Ir$_2$ScAs$_2$ (Fmmm, No. 69) by PBEsol → DOS near E$_F$ (about ±0.4 eV) 0.569 states/eV per atom
A15 SnMo$_3$ (Pm$\bar{3}$n, No. 223), Pb$_{\mathrm{Sn}}$ defect, 1 in 8 by BEEF-vdW → DOS near E$_F$ (about ±0.4 eV) 0.602 states/eV per atom